With r2SCAN+rVV10+SOC, we obtain for La2InGa (space group P4/mmm) an electronic density of states near the Fermi level (within about 0.2 eV) of 0.504 states/eV per atom and an average Fermi velocity of 3.897 10⁵ m/s. Calculations on the (110) surface of RuH (space group Fm-3m) (8.4 Å film) with DFT (PBEsol) yield an electronic density of states near the Fermi level (within about 0.2 eV) of 0.611 states/eV per atom. Calculations on Ti5Ru4Zn (space group No. 123) with r2SCAN+rVV10 yield an electronic density of states near the Fermi level (within about 0.2 eV) of 0.264 states/eV per atom. With DFT-LDA, we obtain for a (010)-oriented surface of PbCdSnTe3 (space group No. 44) (thickness t = 12.6 Å) an electronic density of states near the Fermi level (within about 0.2 eV) of 0.072 states/eV per atom. Calculations on a (110)-oriented surface of MgGa5 (space group No. 12) (thickness t = 14.7 Å) with hybrid DFT (HSE06) yield an electronic density of states near the Fermi level (within about 0.2 eV) of 0.312 states/eV per atom. Calculations on a (11-20)-oriented surface of YNi4Ga2Al (space group No. 166) (thickness t = 4.0 Å) with DFT (r2SCAN) yield an electronic density of states near the Fermi level (within about 0.2 eV) of 0.697 states/eV per atom. Calculations on a (001) film of YZn3 (ca. 10 Å thick) with DFT (r2SCAN) yield an electronic density of states near the Fermi level (within about 0.2 eV) of 0.614 states/eV per atom. Calculations on CrIr3 (space group No. 59) with DFT (PBEsol) yield an electronic density of states near the Fermi level (within about 0.2 eV) of 0.887 states/eV per atom, a Hill-averaged shear modulus G_H of 202.5 GPa, a modulus of elasticity (Hill average) of 513.1 GPa, a VRH Poisson's ratio of 0.267, a polycrystalline longitudinal sound velocity of 5.706 km s⁻¹ and a polycrystalline shear wave velocity of 3.217 km s⁻¹. Calculations on a (11-20)-oriented surface of Ti6GaC (space group No. 148) (thickness t = 11.6 Å) with hybrid DFT (HSE06) yield an electronic density of states near the Fermi level (within about 0.2 eV) of 0.603 states/eV per atom. With DFT-LDA, we obtain for a (100)-oriented surface of YbVO4 (ytterbium vanadate) (space group No. 141) (thickness t = 10.5 Å) an electronic density of states near the Fermi level (within about 0.2 eV) of 1.789 states/eV per atom, a degree of spin polarisation around E_F of -99.38 % and a highest spin magnetic moment among all atomic sites of 0.821 μB. With DFT (r2SCAN), we obtain for Sc3Hf2N4 (space group No. 12) an electronic density of states near the Fermi level (within about 0.2 eV) of 0.306 states/eV per atom. With r2SCAN+SOC, we obtain for a (101)-oriented surface of Nb5Mo4Al (space group No. 123) (thickness t = 9.5 Å) an electronic density of states near the Fermi level (within about 0.2 eV) of 0.920 states/eV per atom. With DFT (r2SCAN), we obtain for the (100) surface of Y5SiSe5 (space group C2/m) (12.1 Å film) an electronic density of states near the Fermi level (within about 0.2 eV) of 0.284 states/eV per atom. With DFT-LDA, we obtain for Fe2Co2Al (space group No. 166) an electronic density of states near the Fermi level (within about 0.2 eV) of 0.626 states/eV per atom, a degree of spin polarisation around E_F of -22.11 % and a highest spin magnetic moment among all atomic sites of 2.256 μB. With DFT (PBEsol), we obtain for a (001)-oriented surface of Ti3Nb2C2N3 (space group No. 139) (thickness t = 10.8 Å) an electronic density of states near the Fermi level (within about 0.2 eV) of 0.367 states/eV per atom. With DFT (PBEsol), we obtain for the (010) surface of IrBiSe (space group P21/c) (9.5 Å film) an electronic density of states near the Fermi level (within about 0.2 eV) of 0.667 states/eV per atom. With rev-vdW-DF2, we obtain for a sheet of ZrTe2 (zirconium(IV) telluride) (space group No. 186) (2 layers thick) an electronic density of states near the Fermi level (within about 0.2 eV) of 0.337 states/eV per atom. Calculations on the (11-20) surface of BaPtZn (space group P63/mmc) (4.4 Å film) with hybrid DFT (HSE06) (remark: doubtful) yield an electronic density of states near the Fermi level (within about 0.2 eV) of 0.451 states/eV per atom. Calculations on La2Zr3Zn2 (space group No. 160) with hybrid DFT (HSE06) yield an electronic density of states near the Fermi level (within about 0.2 eV) of 0.592 states/eV per atom. Calculations on a (11-20)-oriented surface of TaNiCu (space group No. 187) (thickness t = 4.1 Å) with DFT (PBEsol) yield an electronic density of states near the Fermi level (within about 0.2 eV) of 1.044 states/eV per atom. With hybrid DFT (HSE06), we obtain for a (10-10) film of MgIr2Sn2 (about 12 Å thick, orientation given in the ordered crystal's axes, with cobalt in place of the outermost iridium) an electronic density of states near the Fermi level (within about 0.2 eV) of 0.299 states/eV per atom, a degree of spin polarisation around E_F of 1.88 % and a highest spin magnetic moment among all atomic sites of 1.934 μB. Calculations on a (11-20)-oriented surface of PdNiAuIn2 (space group No. 156) (thickness t = 6.5 Å) with vdW-DF-C09 yield an electronic density of states near the Fermi level (within about 0.2 eV) of 0.535 states/eV per atom. Calculations on a (110)-oriented surface of CaMgY2 (space group No. 123) (thickness t = 7.9 Å) with r2SCAN+SOC yield an electronic density of states near the Fermi level (within about 0.2 eV) of 1.293 states/eV per atom. Calculations on BaCu2Al (space group No. 166) with r2SCAN-L yield an electronic density of states near the Fermi level (within about 0.2 eV) of 0.514 states/eV per atom and an average Fermi velocity of 5.645 10⁵ m/s.